{"compound": "(001) Ti2AlO5 surface", "space_group": "Cmcm", "system": "4.8 Å film", "method": "HSE06", "calculated band gap [eV]": 0.0}
{"compound": "TaPd5Al4", "space_group": "P4/mmm", "method": "rev-vdW-DF2", "density of states N(E) averaged over approximately EF ± 0.2 eV [states/eV per atom]": 0.439}
{"compound": "Zn2AlIn3Si2N8", "space_group": "C2", "method": "LDA", "remark": "doubtful: it includes the strain energy of another functional's geometry", "E_form [eV/atom]": -1.0}
{"compound": "Hf4SSeTe6", "space_group": "Pm", "system": "neutral native Hf interstitial, 24-atom cell", "method": "HSE06+D3(BJ)", "calculated largest eigenvalue gap in the neighborhood of the Fermi level [eV]": 0.253, "calculated energy separation between the highest filled and lowest empty states [eV]": 0.000}
{"compound": "LaPtSi2", "space_group": "C2/c", "method": "HISS", "density of states N(E) averaged over approximately EF ± 0.4 eV [states/eV per atom]": 0.286}
{"compound": "cubic MgO2", "system": "Ca atom occupying a Mg lattice site, 1 in 16", "method": "PBEsol", "energy of substitution [eV]": -0.3}
{"compound": "(100) In4SbTe3 surface", "space_group": "I4/mmm", "system": "6.1 Å film", "method": "HSE06", "remark": "doubtful: it includes the strain energy of another functional's geometry", "surface energy σ [J/m²]": 0.1}
{"compound": "Rb2AgFeF6", "space_group": "Fm-3m", "system": "Hg atom occupying an Ag lattice site, 1 in 4", "method": "mBEEF", "remark": "not the ground state", "maximum atom-resolved spin moment [μ_B]": 4.243}